First-principles data

| Formula | Symmetry | Functional | Calculated smallest direct gap [eV] |
|---|---|---|---|
| ordered ZrS0.2Se1.8 | P3m1 | optB88-vdW | 0.882 |